Calculated properties

Task: estimate the r²SCAN+rVV10 result for a magnesium dopant on a lithium site in LiNb3O8 [Cm] (sublattice concentration 1/4) (remark: doubtful: it includes the strain energy of another functional's geometry).
Answer: ΔE_sub -1.1 eV